Calculated properties

Fr2AsP2 (Fmmm), neutral P vacancy, 30-atom cell, from the pure elements by vdW-DF2 (remark: doubtful: it includes the strain energy of another functional's geometry) → formation energy 1.25 eV
tetragonal In5NAs4 (I-4, No. 82), neutral interstitial hydrogen, vs. pure elements, 30 atoms/cell by BEEF-vdW (remark: doubtful: it includes the strain energy of another functional's geometry) → formation energy 0.94 eV
tetragonal LaAu5Ga2Sn (P4/mmm, No. 123), neutral tin vacancy, vs. pure elements, 36 atoms/cell by DFT-PBEsol → formation energy 0.99 eV
orthorhombic ordered GaAs0.625Sb0.375 (Pmm2, No. 25), neutral arsenic-on-gallium antisite (site 1 of 6), vs. pure elements, 32 atoms/cell by DFT-r2SCAN → formation energy 2.02 eV
rhombohedral Ta5W2 (R-3m, No. 166), neutral tantalum-on-tungsten antisite, 28-site supercell, μ_W at the W-rich limit by r²SCAN+SOC (remark: doubtful: it includes the strain energy of another functional's geometry) → formation energy 0.35 eV
trigonal BaCaPt2Ga2 (P-3m1, No. 164), neutral calcium-on-gallium antisite, vs. pure elements, 24 atoms/cell by DFT-r2SCAN → formation energy 0.97 eV
Pd3Au4Cu (C2/m), neutral Pd vacancy (next to 8 Au and 4 Pd), 32-atom cell, from the pure elements by MACE-MPA-0 (machine-learned potential) → formation energy 0.87 eV
hexagonal TaMo2CN2 (P-6m2, No. 187), neutral nitrogen vacancy, vs. pure elements, 24 atoms/cell by rev-vdW-DF2 (remark: doubtful: it includes the strain energy of another functional's geometry) → formation energy 3.87 eV
rhombohedral TiRuO3 (R-3, No. 148), neutral interstitial carbon, vs. pure elements, 40 atoms/cell by DFT-HSE06 (remark: doubtful: it includes the strain energy of another functional's geometry) → formation energy 4.18 eV
cubic ScTaFe4 (F-43m, No. 216), neutral tantalum vacancy, vs. pure elements, 24 atoms/cell by DFT-HSE06 (remark: doubtful: it includes the strain energy of another functional's geometry) → formation energy 3.70 eV
Ge5Si2C9 (Pm), neutral C vacancy (site 1 of 9), 32-atom cell, from the pure elements by DFT-HSE06 (remark: doubtful: it includes the strain energy of another functional's geometry) → formation energy 0.15 eV
trigonal Ba3Hf2VO9 (P-3m1, No. 164), neutral oxygen vacancy (next to 2 Hf), vs. pure elements, 30 atoms/cell by DFT-PBEsol (remark: doubtful) → formation energy 5.80 eV
tetragonal MgTl2SnS4 (I-42m, No. 121), neutral sulfur interstitial, vs. pure elements, 32 atoms/cell by PET-MAD-S 1.6 (machine-learned potential) → formation energy 1.13 eV
orthorhombic Ga2AlN3 (C2221, No. 20), neutral interstitial hydrogen, vs. pure elements, 48 atoms/cell by DFT-PBEsol → formation energy 2.84 eV
TaNbCo8Al2 (P3m1), neutral Co vacancy (site 2 of 4), 36-atom cell, from the pure elements by DFT-r2SCAN → formation energy 1.96 eV
monoclinic BaPtPd2 (C2/m, No. 12), neutral palladium vacancy, vs. pure elements, 36 atoms/cell by DFT-HSE06 (remark: doubtful: it includes the strain energy of another functional's geometry) → formation energy 1.61 eV
orthorhombic Sc4AgAl3 (Pmmm, No. 47), neutral scandium-on-aluminum antisite (site 1 of 2), vs. pure elements, 32 atoms/cell by DFT-r2SCAN → formation energy 1.02 eV
monoclinic ordered InTe0.25S0.75 (Pm, No. 6), neutral indium vacancy (site 1 of 4), vs. pure elements, 32 atoms/cell by DFT-HSE06 (remark: doubtful: it includes the strain energy of another functional's geometry) → formation energy 3.51 eV
monoclinic SnGeSi4N8 (Pm, No. 6), neutral silicon vacancy (site 1 of 4), vs. pure elements, 28 atoms/cell by MACE-MPA-0 (machine-learned potential) (remark: doubtful: the cell, or its vacuum, may be too small for this result) → formation energy 8.82 eV
cubic Cs2LiYI6 (Fm-3m, No. 225), neutral yttrium vacancy, vs. pure elements, 40 atoms/cell by r²SCAN+rVV10 (remark: doubtful: it includes the strain energy of another functional's geometry) → formation energy 9.37 eV
Au5Cu7 (C2/m), neutral Au vacancy (next to 5 Au and 7 Cu), 36-atom cell, Cu-rich by PET-OMat-S (machine-learned potential) → formation energy 0.82 eV
tetragonal In2Al2PSb3 (P-4m2, No. 115), neutral antimony-on-phosphorus antisite, vs. pure elements, 32 atoms/cell by PET-OMat-S (machine-learned potential) → formation energy 0.22 eV
orthorhombic TaVO5 (Pmc21, No. 26), neutral interstitial copper, vs. pure elements, 28 atoms/cell by DFT-PBEsol (remark: doubtful: it relaxed to a cell whose proportions differ from the given one's by over 8%) → formation energy 1.16 eV
trigonal ordered CdS0.125Se0.875 (P3m1, No. 156), neutral cadmium vacancy (site 6 of 8), vs. pure elements, 48 atoms/cell by DFT-HSE06 (remark: doubtful: it includes the strain energy of another functional's geometry) → formation energy 4.51 eV